Simulation summary

ordered In₀.₇₅Ga₀.₂₅As (Amm2, #38) | DFT-PBEsol | ρ 5.531 g cm⁻³ | average nearest-neighbor distance 2.547 Å | cell length a 4.226 Å | b lattice parameter 8.467 Å | lattice parameter c 11.98 Å | avg. distance from As to its 4 NNs 2.593 Å
AlGa₅As₂Sb₄ (C222, #21) | DFT (LDA) | ρ 5.405 g cm⁻³ | average nearest-neighbor distance 2.544 Å | cell length a 5.919 Å | b lattice parameter 17.76 Å | lattice parameter c 5.919 Å | avg. distance from Ga to its 4 NNs 2.555 Å
Mn₂SeSO₈ (Amm2, #38) | DFT (r2SCAN) | ρ 3.842 g cm⁻³ | average nearest-neighbor distance 1.650 Å | cell length a 6.784 Å | b lattice parameter 5.443 Å | lattice parameter c 8.167 Å | avg. distance from S to its 4 NNs 1.480 Å
GeHf₂O₆ (C222, #21) | DFT-PBEsol | ρ 4.473 g cm⁻³ | average nearest-neighbor distance 1.826 Å | cell length a 5.993 Å | b lattice parameter 10.05 Å | lattice parameter c 6.480 Å | avg. distance from Hf to its 4 NNs 1.930 Å